PBE0-D3(BJ)//ωB97X-D3(BJ) predicts that gaseous Fe(cod) (name: (1,5-cyclooctadiene)iron) (remark: not checked against measurements; a ground state's spin is unsure; more diffuse functions might bind the anion more) has an adiabatic electron affinity E_ea of 0.22 eV and an E(neutral) − E(anion) at the anion's equilibrium geometry of 0.28 eV.
CCSD(T)//ωB97X-D3(BJ) predicts that gaseous SbMe2(OSiMe3) (name: dimethyl(trimethylsiloxo)antimony) (remark: not checked against measurements; the ion is at best metastable) has an adiabatic electron affinity E_ea of 0.00 eV and an E(neutral) − E(anion) at the anion's equilibrium geometry of 1.21 eV.
r2SCAN-D4//ωB97X-D3(BJ) predicts that gaseous SbMe2(OiPr) (name: isopropoxodimethylantimony) (remark: not checked against measurements; the ion is at best metastable) has an adiabatic electron affinity E_ea of -0.06 eV and an E(neutral) − E(anion) at the anion's equilibrium geometry of 0.52 eV.
ωB97M-V//ωB97X-D3(BJ) gives gaseous Hf(NMe2)3(OAc) (name: (acetato)tris(dimethylamido)hafnium) (remark: not checked against measurements; the ion is at best metastable) an adiabatic electron affinity E_ea of -0.23 eV and an E(neutral) − E(anion) at the anion's equilibrium geometry of 1.39 eV.
ωB97M-V//ωB97X-D3(BJ) predicts that gaseous Sc(NMe2)(OH) (name: (dimethylamido)(hydroxo)scandium) (remark: not checked against measurements) has an adiabatic electron affinity E_ea of 0.65 eV.
r2SCAN-D4//ωB97X-D3(BJ) predicts that gaseous Mg(EtCp)(NH2) (name: amido(ethylcyclopentadienyl)magnesium) (remark: not checked against measurements; the ion is at best metastable) has an adiabatic electron affinity E_ea of 0.08 eV and an E(neutral) − E(anion) at the anion's equilibrium geometry of 0.65 eV.
ωB97M-V//ωB97X-D3(BJ) predicts that gaseous Mo(EtCp)(CO) (name: carbonyl(ethylcyclopentadienyl)molybdenum) (remark: a ground state's spin is unsure) has an adiabatic electron affinity E_ea of 0.66 eV.
PBE0-D3(BJ)//ωB97X-D3(BJ) gives gaseous SiCl2(PMe3) (name: dichloro(trimethylphosphine)silicon) (remark: not checked against measurements) an adiabatic electron affinity (anion is a weakly bound complex of fragments) of 0.36 eV and a vertical detachment energy of the anion (weakly bound fragments) of 1.80 eV.
PBE0-D3(BJ)//ωB97X-D3(BJ) gives gaseous Cr(CO)4 (name: tetracarbonylchromium) an adiabatic electron affinity E_ea of 1.81 eV.
ωB97M-V//ωB97X-D3(BJ) gives gaseous Ni(CO)3(NCMe) (name: (acetonitrile)tricarbonylnickel) (remark: not checked against measurements; the double hybrid and the other functionals disagree; the ion may have a lower form) an adiabatic electron affinity (anion is a weakly bound complex of fragments) of 0.80 eV.
ωB97M-V//ωB97X-D3(BJ) predicts that gaseous CoCp(CO)(N2) (name: carbonyl(cyclopentadienyl)(dinitrogen)cobalt) (remark: not checked against measurements; the double hybrid and the other functionals disagree; a ground state's spin is unsure; spin-contaminated) has an adiabatic electron affinity (anion is a weakly bound complex of fragments) of 0.82 eV.
CCSD(T)//ωB97X-D3(BJ) gives gaseous Zr(MeCp)Me (name: methyl(methylcyclopentadienyl)zirconium) (remark: not checked against measurements; a ground state's spin is unsure) an adiabatic electron affinity E_ea of 0.46 eV and an E(neutral) − E(anion) at the anion's equilibrium geometry of 0.52 eV.
ωB97M-V//ωB97X-D3(BJ) gives gaseous Co(CO)2(PMe3) (name: dicarbonyl(trimethylphosphine)cobalt) (remark: not checked against measurements) an adiabatic electron affinity E_ea of 0.52 eV.
B2GP-PLYP-D3(BJ)//ωB97X-D3(BJ) gives gaseous Rh(NH3) (name: amminerhodium) (remark: not checked against measurements) an adiabatic electron affinity (anion is a weakly bound complex of fragments) of 0.31 eV and a vertical detachment energy of the anion (weakly bound fragments) of 1.15 eV.
PBE0-D3(BJ)//ωB97X-D3(BJ) predicts that gaseous BCl2(NiPr2) (name: dichloro(diisopropylamino)borane) (remark: not checked against measurements; the ion is at best metastable; a dipole-bound anion wouldn't show in this basis) has an adiabatic electron affinity E_ea of -0.46 eV.
CCSD(T)//ωB97X-D3(BJ) predicts that gaseous ZnEt2(OH2) (name: aquadiethylzinc) (remark: not checked against measurements; the ion is at best metastable; a dipole-bound anion wouldn't show in this basis) has an adiabatic electron affinity (anion is a weakly bound complex of fragments) of -0.36 eV.
ωB97M-V//ωB97X-D3(BJ) gives gaseous MoCl2(NCMe) (name: (acetonitrile)dichloromolybdenum) (remark: not checked against measurements; a ground state's spin is unsure; the ion may have a lower form) an adiabatic electron affinity E_ea of 1.80 eV.
CCSD(T)//ωB97X-D3(BJ) predicts that gaseous SeMePh (name: methyl(phenyl)selenium) (remark: not checked against measurements; the ion is at best metastable) has an adiabatic electron affinity (anion is a weakly bound complex of fragments) of -0.14 eV and a vertical detachment energy of the anion (weakly bound fragments) of 2.37 eV.
ωB97M-V//ωB97X-D3(BJ) gives gaseous Pt(MeCp)HMe (name: hydrido(methyl)(methylcyclopentadienyl)platinum) (remark: not checked against measurements) an adiabatic electron affinity E_ea of 1.56 eV.
r2SCAN-D4//ωB97X-D3(BJ) gives gaseous Mg(EtCp)(OH) (name: (ethylcyclopentadienyl)(hydroxo)magnesium) (remark: not checked against measurements; the ion is at best metastable) an adiabatic electron affinity E_ea of 0.19 eV and an E(neutral) − E(anion) at the anion's equilibrium geometry of 0.78 eV.
r2SCAN-D4//ωB97X-D3(BJ) predicts that gaseous HfH (name: hafnium monohydride) has an adiabatic electron affinity E_ea of 0.51 eV.
ωB97M-V//ωB97X-D3(BJ) gives gaseous Mg(Me-amd) (name: (N,N'-dimethylacetamidinato)magnesium) (remark: not checked against measurements) an adiabatic electron affinity E_ea of 0.55 eV.
ωB97M-V//ωB97X-D3(BJ) predicts that gaseous Ni(CO)3 (name: tricarbonylnickel) has an adiabatic electron affinity E_ea of 0.89 eV.
ωB97M-V//ωB97X-D3(BJ) gives gaseous Sb(SMe)2 (name: bis(methanethiolato)antimony) (remark: not checked against measurements) an adiabatic electron affinity E_ea of 1.80 eV.
PBE0-D3(BJ)//ωB97X-D3(BJ) gives gaseous Mn(SiH3)(CO)5 (name: pentacarbonyl(silyl)manganese) (remark: not checked against measurements) an adiabatic electron affinity E_ea of 0.84 eV and an E(neutral) − E(anion) at the anion's equilibrium geometry of 2.39 eV.